Within HSE06, intermetallic NiRhAl2 (R3m) is found to have an energy of formation of -0.32 eV per atom.